First-principles data

When Sc3Ge6SbTe12 (P-1, #2) is calculated with DFT-r2SCAN, the net spin moment is 0.00 μB/atom.
We ran DFT-r2SCAN on Co3Pt (P2/m) and found that its net spin moment is 1.56 μB/atom.
We ran r²SCAN+rVV10 on Cs3Ga3Te2S4 (C2/c) and found that its net spin moment is 0.00 μB/atom.
We ran DFT-r2SCAN on Rb3Ti8N12 (P-3m1, #164) and found that its net spin moment is 0.00 μB/atom.
We ran r²SCAN+rVV10 on Cs2In2SiP4 (Ibam, #72) and found that its net spin moment is 0.00 μB/atom.
When NdBCS (Cmce, #64) is calculated with DFT-r2SCAN (remark: 4f moments left out), the net spin moment is 0.00 μB/atom.
We ran DFT-r2SCAN on La3GeTe2 (I4/mmm, #139) and found that its net spin moment is 0.00 μB/atom.
We ran r²SCAN+rVV10 on Na3TlCl4 (Pm-3m, #221) and found that its net spin moment is 0.00 μB/atom.
When CdSc8In22TcS48 (R3, #146) is calculated with DFT-r2SCAN (remark: the magnetic order is undecided), the net spin moment is 0.04 μB/atom.
When K18Ni10Sn11O40 (P1) is calculated with r²SCAN+U (remark: the magnetic order is undecided), the net spin moment is 0.25 μB/atom.
When Al2WO6 (P-31m) is calculated with r²SCAN+U, the net spin moment is 0.00 μB/atom.
When TlGa2(BO3)3 (P-62c) is calculated with r²SCAN+rVV10, the net spin moment is 0.00 μB/atom.
When SrCaCdF6 (P-6, #174) is calculated with DFT-r2SCAN, the net spin moment is 0.00 μB/atom.
We ran DFT-r2SCAN on cation-ordered wurtzite Zn3WN4 and found that its net spin moment is 0.00 μB/atom.
We ran r²SCAN+rVV10 on Gd2ZrO5 (Cmcm, #63) and found that its net spin moment is 0.00 μB/atom.
When Co2MnFeS4 (I-4) is calculated with DFT-r2SCAN, the net spin moment is 0.12 μB/atom.
We ran DFT-r2SCAN on Zr6ZnSb2 (P-62m, #189) and found that its net spin moment is 0.00 μB/atom.
We ran DFT-r2SCAN on Ni3Pd2 (R-3m, #166) (remark: the magnetic order is undecided) and found that its net spin moment is 0.62 μB/atom.
We ran HSEsol on CdGaF5 (C2/c) and found that its net spin moment is 0.00 μB/atom.
When Sr4GeO6 (R-3c, #167) is calculated with DFT-r2SCAN, the net spin moment is 0.00 μB/atom.
When TlCu3S2 (C2/m, #12) is calculated with r²SCAN+rVV10, the net spin moment is 0.00 μB/atom.
We ran DFT-r2SCAN on V5S4 (I4/m, #87) and found that its net spin moment is 0.00 μB/atom.
We ran DFT-r2SCAN on BiTa5N4 (P-6m2, #187) and found that its net spin moment is 0.00 μB/atom.
We ran optB86b-vdW on NaGeN (Pnma, #62) and found that its net spin moment is 0.00 μB/atom.
When Mg4Mn4Fe3H22 (P-43m, #215) is calculated with DFT-r2SCAN, the net spin moment is 0.00 μB/atom.
We ran DFT-r2SCAN on Ba2ZnWO6 (Fm-3m, #225) and found that its net spin moment is 0.00 μB/atom.
When La7YBi7IO32 (P1, #1) is calculated with DFT-r2SCAN, the net spin moment is 0.00 μB/atom.
When Mn2Fe2Rh5Hg3 (Pmm2, #25) is calculated with DFT-r2SCAN (remark: the magnetic order is undecided), the net spin moment is 1.52 μB/atom.
We ran DFT-r2SCAN on Y4Si2O7S3 (I41/amd) and found that its net spin moment is 0.00 μB/atom.
When Ga2Al2SiSb2Te (C2, #5) is calculated with r²SCAN+rVV10, the net spin moment is 0.00 μB/atom.
We ran DFT-r2SCAN on Ti5Ga4 (P63/mcm) (remark: the magnetic order is undecided) and found that its net spin moment is 0.27 μB/atom.
We ran r²SCAN+rVV10 on Mg3Si4O10F2 (Cc, #9) and found that its net spin moment is 0.00 μB/atom.